First-principles data

Calculations on RbOH (P2₁/m, No. 11) with PBEsol yield a theoretical Eg (direct) of 3.272 eV.